{"formula": "C", "sg": "Fd-3m", "case": "Al on C's site, charge +1, spin 1, about C3v symmetry", "xc": "DD-PBE0 on HSE06 geometries", "remark": "such values missed their lab check; probably depends on the cell's size; not corrected for spin contamination", "spin-spin dipolar zero-field splitting parameter D [MHz]": 1096, "spin-spin ZFS parameter abs(ESS) [MHz]": 0.00}